Calculated properties

formula, space group, system, functional, remark, ionization energy [eV]
α-germanium monotelluride, -, "(11-20) surface, thickness t = 4.2 Å", HSE06@PBE, -, 4.83
trigonal SnSi2, "P3m1, No. 156", "(11-20) surface, H-passivated thin film, t = 6.2 Å", DFT (PBEsol), -, 4.75
monoclinic MoSeTe, "Cm, No. 8", "2D form, 1 ML", HSE06@PBE, doubtful, 4.87
orthorhombic BaAg2SnSe4, "I222, No. 23", "(0 1 0) surface, thickness t = 11.6 Å", r2SCAN+rVV10, -, 5.57
trigonal CdZnSSe, "P3m1, No. 156", "(11-20) surface, thickness t = 4.1 Å", DFT (PBEsol), -, 6.16
trigonal Cd2SSe, "P3m1, No. 156", "(11-20) surface, thickness t = 6.4 Å", DFT (PBE), -, 5.95
orthorhombic YAl2N3, "Cmc21, No. 36", "(1 1 0) surface, thickness t = 5.0 Å", DFT (PBEsol), -, 3.51
tetragonal K2PtH4, "I4/mmm, No. 139", "(1 0 0) surface, thickness t = 5.7 Å", DFT (PBEsol), -, 4.82